DFT results

Task: estimate the DFT (r2SCAN) result for a Ga atom (bonded to 5 O at 1.88 to 2.12 Å) in a-GaZnO (Ga:Zn = 5:1) (defect-free, quenched sample 2) (remark: such values missed their lab check; a learned potential made the glass).
Answer: quadrupole coupling C_Q of ⁷¹Ga 11.0 MHz and field-gradient asymmetry η 0.84

Q: What does DFT (PBEsol) give for ZrO₂:Y (Pca2₁, 6.25% cation-site substitution, 1.56% of O sites vacant for charge balance) ((001) film at -3% biaxial strain, one quasi-random Zr30Y2O63 cell, single domain, axis 1 the long one and 3 along the polarization as counted from fluorite) (remark: not checked against measurements; functionals disagree widely)?
A: The piezoelectric constant d33,f of a clamped film (along its normal) is -1.27 pm/V.

Task: estimate the r2SCAN-D4//ωB97X-D3(BJ) result for the gas-phase ion-pair formation e⁻ + AlHMeCl → AlHCl⁺ + CH3⁻ + e⁻ (remark: not checked against measurements).
Answer: thermochemical threshold energy at 0 K 10.96 eV

Task: estimate the DFT (r2SCAN) result for a Hf vacancy (VHf) in hafnon (hafnium orthosilicate) (net spin 1 μB at charge -3 and 0 μB at charge -4) (remark: one charge is never the lowest (negative U); less sure for a partly filled level; a real capture probably passes through an excited state; such barriers missed their lab check, and real ones can be far lower).
Answer: Marcus capture barrier (hole capture at charge -4) 0.27 eV

Task: estimate the optB88-vdW//rev-vdW-DF2 result for CH₃* on Al-terminated θ-CuAl₂(001) with 9.6 Cl* per nm² already present (1.46 nm² cell) (remark: the same calculation in rev-vdW-DF2 missed its lab check on clean surfaces; the surface itself rearranges; an adsorbed state may be short-lived; the layer has a lower arrangement that the search missed; may include a further rebuilding of the surface).
Answer: adsorption energy (negative if bound) -2.18 eV and change in adsorption energy from the clean surface (positive if weaker) 0.12 eV

Task: estimate the transition-state theory on r2SCAN+rVV10 result for the reaction O-HfCl3* + glycol → O-HfCl2(OCH2CH2OH)* + HCl (co-reactant's ligand exchange; following O-H* + HfCl4 → O-HfCl3* + HCl; the grafted Hf is bonded to one O and one OH of the surface) on SiO₂(101) surface (α-cristobalite) bearing 4.9 OH/nm² as single silanols (1.63 nm² cell) (remark: this method missed its lab check on barriers; a lower path may exist; the products lie above the transition state).
Answer: log10 of the rate constant of crossing the barrier in s⁻¹ (from the adsorbed state, 100 °C) 3.3, log10 of the rate constant of crossing the barrier in s⁻¹ (from the adsorbed state, 200 °C) 5.2, log10 of the rate constant of crossing the barrier in s⁻¹ (from the adsorbed state, 300 °C) 6.5 and log10 of the rate constant of crossing the barrier in s⁻¹ (from the adsorbed state, 400 °C) 7.3

Task: estimate the DFT (r2SCAN) result for P on N's site next to interstitial N in wurtzite GaN (P63mc) (charge +1).
Answer: Bader charge of Ga (one atom 1.1 Å from the defect's centre) 1.30 e, Bader charge of N (one atom 2.1 Å from the defect's centre) -1.73 e, Bader charge of N (one atom 2.2 Å from the defect's centre, the lower in value of 2 sorts there) -1.77 e, Bader charge of N (one atom 2.2 Å from the defect's centre, the higher in value of 2 sorts there) -1.59 e, Bader charge of N (one atom 2.4 Å from the defect's centre) -1.60 e and Bader charge of Ga (one atom 2.9 Å from the defect's centre) 1.63 e

Q: What does PBEsol + dilute-defect thermodynamics give for AlZr (Cmcm, #63) (0.2 at.% excess Zr) (remark: the same calculation in r2SCAN missed its lab check on diffusion in compounds)?
A: The effective activation energy at 300 °C of diffusion by the Zr vacancy, formation plus migration (along b) is 5.39 eV, the effective activation energy at 300 °C of diffusion by the Al interstitial, formation plus migration (along b) is 4.62 eV and the effective activation energy at 300 °C of diffusion by the Zr interstitial, formation plus migration (along b) is 3.84 eV.